[Boltzmann equation in r2SCAN] Be2ZnTe3 in Imm2, temperature: 300: orientationally averaged κ_lat at 300 K from r2SCAN = 20.25 W/m-K, lowest directional κL at 300 K (r2SCAN, phonon BTE) = 17.62 W/m-K, max-to-min anisotropy ratio of the phonon thermal conductivity at 300 K from r²SCAN BTE calculations = 1.33, mode-averaged phonon linewidth normalized by frequency at 300 K with the r2SCAN meta-GGA = 0.6 %, off-diagonal share of the lattice thermal conductivity at 300 K from r2SCAN Boltzmann transport = 0.33 %
[r2SCAN+rVV10] ZrHf2N4(100) surface in Pnma: specific surface energy = 2.08 J/m²
[r2SCAN+rVV10] Sr8P5I in I-4: density ρ = 3.99 g/cm³, signed distance to the hull of all other phases (positive above) = -9 meV atom⁻¹, crystal binding energy relative to isolated atoms = 3.88 eV/atom
[r2SCAN+rVV10] Sr2TeBr2 in P-3m1: shear modulus of elasticity = 12 GPa, elastic modulus = 31 GPa
[r2SCAN meta-GGA] Y2N in R-3m, (10-17) surface: specific surface energy = 1.13 J/m²
[r2SCAN meta-GGA] AlCuY in P-62m: density ρ = 5.22 g/cm³, signed distance to the hull of all other phases (positive above) = -49 meV atom⁻¹, crystal binding energy relative to isolated atoms = 4.36 eV/atom, D(EF) = 0.60 per eV per atom
[Boltzmann equation in r2SCAN+U] Rh2TeO6 in Pnnm: relative contribution of phonon coherences to the lattice thermal conductivity at 300 K (BTE, r2SCAN+U) = 1.00 %, ratio of κph along the most conductive direction to that along the least conductive (300 K, Boltzmann equation, r²SCAN+U) = 1.49, lattice thermal conductivity along the least conductive direction at 300 K (BTE, r2SCAN+U) = 27.79 W/m-K, mean relative phonon linewidth at 300 K (BTE, r2SCAN+U) = 0.70 %, r2SCAN+U direction-averaged lattice thermal conductivity κL at 300 K = 34.09 W/m-K
[Boltzmann equation in PET-OMat, on a structure that the potential relaxed and DFT didn't, with Mg's mass set to 58.7] Mg2GeO4 in Fd-3m, temperature: 300, mass of: Mg, mass: 58.7: wave-like tunneling fraction of κL at 300 K from the Boltzmann transport equation with a machine learning potential and one element's atomic mass altered = 2.00 %, Γ_4ph/Γ_total of heat-carrying modes (300 K, MLIP-based BTE, modified mass for one element) = 3.0 %, κ-weighted median phonon MFP at 300 K with mass substitution on one element (Boltzmann transport, ML force field) = 103.7 nm, lattice thermal conductivity along the a axis at 300 K from the Boltzmann transport equation using a machine learning interatomic potential, with the mass of one element altered = 24.31 W/m-K, lattice thermal conductivity along the b axis at 300 K from the Boltzmann transport equation using a machine-learning potential with the atomic mass of one element changed = 24.31 W/m-K, MLIP-based κph parallel to c at 300 K from the Peierls–Boltzmann equation, with one element assigned a different atomic mass = 24.31 W/m-K
[isotropic Eliashberg theory in PBEsol] In2S in P-3m1: Tc (isotropic Migdal–Eliashberg) = 5.3 K
[r2SCAN meta-GGA] GaSc3O in Pm-3m: 300 K resistivity of 8-nm-wide square nanowires from r2SCAN, corrected for spin-orbit interaction where applicable = 49.3 uOhm cm, Drude relaxation time at 300 K (r2SCAN, with any spin-orbit correction) = 11.4 fs, r2SCAN Ziman electron-phonon resistivity at 77 K, SOC-corrected where applicable = 3.45 uOhm cm, unscreened plasma frequency (r2SCAN, spin-orbit corrected where applicable) = 3.64 eV, temperature coefficient of the phonon-limited resistivity at 300 K = 0.396 % per K, r2SCAN electrical resistivity anisotropy ratio (max/min, including any SOC correction) = 1.00
[at 0 K, r2SCAN] NdK2P5O15 in Cc: largest linear electro-optic coefficient at constant strain = 0.72 pm/V, max. n³r^S/ε (ε parallel to the field) = 0.40 pm/V, n³r^S in the optimum orientation = 2.91 pm/V
[r2SCAN meta-GGA] chalcopyrite ZnGeP2: phononic thermal conductivity κph parallel to the crystallographic a axis at 300 K from the BTE at the r2SCAN level = 41.56 W/m-K, lattice thermal cond. κ_latt ∥ b (T = 300 K, r2SCAN, Boltzmann eq.) = 41.56 W/m-K, lattice contribution to the c-axis thermal conductivity at 300 K from Boltzmann transport theory at the r2SCAN level = 41.69 W/m-K, Λ50 at 300 K (phonon BTE, r2SCAN) = 511.2 nm, isotope-pure κph at T = 300 K, averaged over directions (BTE, r2SCAN) = 45.23 W/m-K, Γ_4ph/Γ_total of heat-carrying phonons at 300 K (r2SCAN, BTE) = 8.5 %; vs expt.: thermal conductivity = 35 W/(m K) (single crystal, in the basal plane), thermal conductivity = 36 W/(m K) (chalcopyrite, single crystal, along c)